{"compound": "Al₇MgCaSr", "space_group": "P4̄m2", "method": "PET-OMat-S (machine-learned potential)", "cell volume per atom [Å^3/atom]": 22.4}
{"compound": "CoHfSi", "space_group": "Pnma", "system": "ε_biax = +2% in the (010) plane", "method": "r²SCAN", "cell volume per atom [Å^3/atom]": 14.5}
{"compound": "In₄Mn₄Nb₃Ta₅", "space_group": "I4mm", "system": "pressurized to 2.5 GPa", "method": "r²SCAN", "cell volume per atom [Å^3/atom]": 16.7}
{"compound": "AlHf₃As", "space_group": "Cmcm", "method": "HSE", "cell volume per atom [Å^3/atom]": 20.9}
{"compound": "Cu₂Y₂S", "space_group": "P6̄m2", "method": "OFR2", "cell volume per atom [Å^3/atom]": 20.0}
{"compound": "InAlSbAs", "space_group": "P3m1", "method": "SevenNet-0 (machine-learned potential)", "cell volume per atom [Å^3/atom]": 29.9}
{"compound": "Zn₄Cu₃Mn", "space_group": "P4/mmm", "system": "ε_biax = +1.5% in the (100) plane", "method": "r²SCAN", "remark": "doubtful", "cell volume per atom [Å^3/atom]": 13.2}
{"compound": "NiPd3Au3Al", "space_group": "Ama2", "method": "GGA-PBEsol", "cell volume per atom [Å^3/atom]": 14.8}